| Formula | Case | Method | Remark | Change in adsorption energy from the clean surface (positive if weaker) [eV] |
|---|---|---|---|---|
| (CH$_{3}$)$_{3}$CN-precovered Mo(321) (3.0 (CH$_{3}$)$_{3}$CN per nm²) with adsorbed COOH | 1.67 nm² cell | RPBE//rev-vdW-DF2 | the same calculation in rev-vdW-DF2 missed its lab check on clean surfaces; the layer rearranges into a lower form than its reference; the search may have missed a lower arrangement of the layer; the clean surface's cell may differ in width | 0.80 |
| RhCl(CO)$_{2}$ on B/Rh(211) at an B precoverage of 10.3 atoms/nm² | 1.07 nm² cell | optB88-vdW//rev-vdW-DF2 | the same calculation in rev-vdW-DF2 missed its lab check on clean surfaces; it may split as it lands; an adsorbed state may be short-lived | 0.30 |
| C2H5-precovered Ru(0001) (4.9 C2H5 per nm²) with adsorbed RuCl4 | in-plane cell area 1.02 nm² | RPBE//rev-vdW-DF2 | the same calculation in rev-vdW-DF2 missed its lab check on clean surfaces; the layer rearranges into a higher form than its reference, and a lower one may exist; it may split as it lands; the layer has a lower arrangement that the search missed; the search may have missed a lower arrangement of the layer | 2.67 |